First-principles data

We ran r²SCAN on an O atom (bonded to 2 In and 1 Ga; 3.70 Å from the defect) at an O vacancy holding two H (charge +2; as one H on metal and a hydroxyl; the missing O was bonded to 3 Ga; nearest metals Ga at 1.6 Å, Ga at 2.1 Å, Ga at 2.7 Å, Ga at 2.9 Å and In at 3.4 Å) in a-InGaZnO4 cooled at a rate of 3 × 10¹² K/s (remark: not checked against measurements; a learned potential made the glass; includes a lasting rearrangement of the glass; without the cell's charged background, about 0.2 eV higher per unit of positive charge; with the core hole its sign may differ) and found that its O 1s XPS binding energy shift (initial-state approximation) referenced to the mean of all O sites in the defect-free film is -0.46 eV and its O 1s BE shift (initial state only, same atom, defective minus pristine) is 0.19 eV.